Within HSE06 with a spin-orbit shift, the 2D heterostructure antimonene/BiClTe is found to have a calculated band gap of BiClTe of 1.337 eV and a calculated band gap of antimonene of 1.466 eV. Within r2SCAN+rVV10, MgHgTe2 (P-4m2) is found to have a one-dimensional rms displacement of Mg atoms at 298 K of 0.153 Å, a one-dimensional rms displacement of Hg atoms at 298 K of 0.192 Å and a one-dimensional rms displacement of Te atoms at 298 K of 0.144 Å. Within r2SCAN with HSE06 band edges, the point defect Fe_V in beta-AgVO3 (Cm) (2a position with (x, y, z) = (0.42, 0, 0.64)) (remark: further charges may be stable) is found to have a ZPL (h⁺ capture at q = -1) of 1.49 eV. Within r²SCAN, C15 YbIr2 is found to have an average net Bader charge per Yb atom of 1.51 e and an average net Bader charge per Ir atom of -0.76 e. CrCo5Al6 (Cmmm) was studied in r2SCAN + SOC, where its m_orb(Cr) for M ∥ c equals 0.001 μB and its Cr orbital moment for magnetization along the a axis equals 0.004 μB. Within r2SCAN + SOC, Bi2Ge3Te6 (R3m) (remark: The undoped crystal's own electrons and holes change the coefficient by 10 μV/K or more up to 10²⁰ per cm³ at 300 K, up to 10²⁰ at 600 K and up to 10²⁰ at 900 K, and the second set's often at heavier doping and lower temperature too. Those values, of which some even have their sign reversed, hang on the overlap, and on giving electrons and holes the same relaxation time. r2SCAN can close a real gap. HSE06 gives these bands no gap) is found to have an intrinsic c-axis conductivity per unit relaxation time (σc/τ) at T = 300 K of 6.5 ×10¹⁸ per Ω m s, an intrinsic c-axis conductivity per unit relaxation time (σc/τ) at T = 600 K of 9.5 ×10¹⁸ per Ω m s and an intrinsic c-axis conductivity per unit relaxation time (σc/τ) at T = 900 K of 11 ×10¹⁸ per Ω m s. Rb2HgZn2Br6 (P-1) was studied in r2SCAN+rVV10, where its absolute value of the nuclear quadrupole coupling constant of mercury equals 66.5 MHz and its frequency of the uppermost Hg NQR line equals 35.3 MHz. Within r2SCAN + SOC, BaLaAuTeSe2 (Cmcm) is found to have a Seebeck coefficient along a at zero doping and T = 600 K of 179 uV/K, a thermoelectric power of the undoped crystal parallel to the b axis at 600 K of -1110 uV/K and an intrinsic Seebeck coefficient along the c axis at 600 K of 323 uV/K. Within r2SCAN + SOC, MnRh2Cu (P4/mmm) is found to have a magnetic anisotropy energy density of -0.75 MJ/m³ and an anisotropy energy E_ani of -0.25 meV per magnetic atom. HfSiSe (P4/nmm) was studied in HSE06 + SOC, where its Seebeck coefficient along a at zero doping and T = 900 K equals 0 uV/K, its intrinsic Seebeck coefficient along the c axis at 600 K equals -42 uV/K and its intrinsic Seebeck coefficient along the c axis at 900 K equals -44 uV/K. MnHfCl6 (R-3) was studied in r2SCAN + SOC, where its m_orb(Mn) for M ∥ c equals 0.004 μB and its Mn orbital moment for magnetization along the a axis equals 0.004 μB. Co3Pt7 (C2/m) was studied in r²SCAN, where its spin polarization P at the Fermi energy equals -20 %. Within r2SCAN+U, quadruple perovskite DyCu3Fe4O12 (evaluated at temperature T = 600 K) is found to have a frequency at which the normalised accumulated lattice thermal conductivity for 100 nm crystallites reaches 50% of 131 cm^-1 and a frequency at which the normalised accumulated lattice thermal conductivity for 100 nm crystallites reaches 90% of 528 cm^-1. Within r²SCAN, the point defect Os_Si in glassy N0.5714Si0.4286 (site-averaged, EF at VBM, referenced to hcp Os and elemental Si) (remark: the same calculation in HSE06 failed its lab check in oxides; a learned potential made the glass) is found to have a formation energy in charge state +2 of 5.46 eV, a formation energy in charge state +1 of 4.91 eV, a formation energy in charge state 0 of 5.46 eV, a formation energy in charge state -1 of 7.09 eV and a formation energy in charge state -2 of 9.38 eV. Within r2SCAN + SOC, FeRh2Ir (Cmmm) is found to have a magnetic anisotropy energy density of 0.0099 MJ/m³ and an anisotropy energy E_ani of 0.0034 meV per magnetic atom. Within r²SCAN, SrAg2GeS4 (I222) is found to have a one-dimensional rms displacement of Ag atoms at 0 K of 0.053 Å, a one-dimensional rms displacement of Sr atoms at 0 K of 0.051 Å, a one-dimensional rms displacement of Ge atoms at 0 K of 0.042 Å and a one-dimensional rms displacement of S atoms at 0 K of 0.056 Å. Within HSE06 + SOC, the In0.125Al0.1875Ga0.6875N/AlxGa1−xN (x = 0.125) interface, (0001) orientation, at the in-plane lattice constant of GaN (remark: this method failed a lab check: barrier for holes) is found to have a VBO (In0.125Al0.1875Ga0.6875N − Al0.125Ga0.875N) of 0.108 eV. BaPdAsO6 (P312) was studied in HSE06, where its magnitude of the largest Pd magnetic moment within atomic spheres equals 0.26 μB and its magnitude of the largest O magnetic moment within atomic spheres equals 0.22 μB. Within r2SCAN+rVV10, C8H12Cl3N5Os (C2/c) is found to have a principal component of the electric field gradient at the osmium site of 38.4 ×10²¹ V/m², an asymmetry parameter of the electric field gradient at Os of 0.77, an absolute value of the nuclear quadrupole coupling constant of osmium of 799 MHz and a frequency of the uppermost Os NQR line of 437 MHz. Ru4Al3B2 (P4/mmm) was studied in r²SCAN, where its energy of the lowest plasmon mode equals 23.48 eV and its width of the hyperbolic frequency range equals 0.00 eV. Ba6AgN3 (P-1) was studied in r2SCAN+rVV10, where its Ba–N nearest-neighbor distance equals 2.70 Å and its Ag–Ba nearest-neighbor distance equals 3.35 Å. Within r²SCAN, Rh2Sb on AlGaSb2(001) is found to have an interfacial energy σ of 0.13 J m⁻². Within r2SCAN with HSE06 band edges, the point defect Mg_Sc in Sc2TeO6 (P42/mnm) (defect formation energy minimized over growth conditions) (remark: further charges may be stable) is found to have a formation energy with the Fermi level at midgap of 0.23 eV. Ca4Mn3AlO10 (Pm) was studied in r²SCAN, where its asymptotic Curie temperature equals -253 K.